HfZnGa2 [I4/mmm, No. 139] | phonons alone in r²SCAN, at 300 K | electron λ_mfp (300 K, r2SCAN) 9.5 nm
Ni3ZnInGa [P-6m2, No. 187] | phonons alone in r²SCAN, at 300 K | electron λ_mfp (300 K, r2SCAN) 14.2 nm
NaSrCu2Sb2 [P-3m1, No. 164] | phonons alone in r²SCAN, at 300 K | electron λ_mfp (300 K, r2SCAN) 20.9 nm
SmPd5Ag4 [Cmmm, No. 65] | phonons alone in r²SCAN, at 300 K | electron λ_mfp (300 K, r2SCAN) 36.5 nm
Rb2KAg9Au6 [Cmmm, No. 65] | phonons alone in r²SCAN, at 300 K | electron λ_mfp (300 K, r2SCAN) 14.8 nm
BaCu9Au4 [I4/mcm, No. 140] | phonons alone in r²SCAN, at 300 K | electron λ_mfp (300 K, r2SCAN) 14.9 nm
Zr5ReOs4 [P4/m, No. 83] | phonons alone in r²SCAN, at 300 K | electron λ_mfp (300 K, r2SCAN) 50.5 nm
BaPt3Si [P4mm, No. 99] | phonons alone in r²SCAN, at 300 K | electron λ_mfp (300 K, r2SCAN) 27.7 nm
GeAsTe3 [P21/m, No. 11] | phonons alone in r²SCAN, at 300 K | electron λ_mfp (300 K, r2SCAN) 2.7 nm
HfNbBi2 [P4mm, No. 99] | phonons alone in r²SCAN, at 300 K | electron λ_mfp (300 K, r2SCAN) 17.9 nm
MgHfB4 [P6/mmm] | phonons alone in r²SCAN, at 300 K | electron λ_mfp (300 K, r2SCAN) 28.5 nm
Na5Ca2N [P-3m1, No. 164] | phonons alone in r²SCAN, at 300 K | electron λ_mfp (300 K, r2SCAN) 33.7 nm
DyNbB4 [P6/mmm, No. 191] | phonons alone in r²SCAN, at 300 K | electron λ_mfp (300 K, r2SCAN) 24.0 nm
V3WN4 [P-6m2, No. 187] | phonons alone in r²SCAN, at 300 K | electron λ_mfp (300 K, r2SCAN) 15.9 nm
ScHfOs2 [Fm-3m, No. 225] | phonons alone in r²SCAN, at 300 K | electron λ_mfp (300 K, r2SCAN) 20.3 nm
PmMg2Cu4Ge4 [I4/mmm] | phonons alone in r²SCAN, at 300 K | electron λ_mfp (300 K, r2SCAN) 12.4 nm
LiCa2Al [Fm-3m] | phonons alone in r²SCAN, at 300 K | electron λ_mfp (300 K, r2SCAN) 6.9 nm